Simulation summary

Task: estimate the r2SCAN result for CoAuO2 in P6_3/mmc, no. 194.
Answer: net magnetic moment 0.00 μB per atom

Task: estimate the PBEsol result for V5B2As in I4/mcm, no. 140.
Answer: net magnetic moment 0.00 μB per atom

Q: What does r2SCAN+U give for NiPdO3 in R-3, no. 148?
A: The net magnetic moment is 0.00 μB per atom.

Q: What does r2SCAN give for CuIn3Si2 in Cmcm, no. 63?
A: The net magnetic moment is 0.00 μB per atom.

Task: estimate the r2SCAN result for SiN2 in Pa-3, no. 205.
Answer: net magnetic moment 0.00 μB per atom

Q: What does r2SCAN give for pyrochlore La2Mo2O7?
A: The net magnetic moment is 0.36 μB per atom.

Task: estimate the PBEsol result for CoPd5Pb2Bi2Se4 in C2, no. 5 (remark: the magnetic order is undecided).
Answer: net magnetic moment 0.00 μB per atom

Task: estimate the r2SCAN result for In2Si in P2_1/m, no. 11.
Answer: net magnetic moment 0.00 μB per atom

Task: estimate the r2SCAN result for ZrNb3Fe8 in P-4m2, no. 115.
Answer: net magnetic moment 1.40 μB per atom

Q: What does r2SCAN give for AlRuO3 in P2_12_12, no. 18?
A: The net magnetic moment is 0.00 μB per atom.

Q: What does r2SCAN+U+rVV10 give for V2MoO7 in P21 (remark: the magnetic order is undecided)?
A: The net magnetic moment is 0.20 μB per atom.

Q: What does r2SCAN give for Ti4Mn5NiSi2 in Amm2, no. 38?
A: The net magnetic moment is 0.40 μB per atom.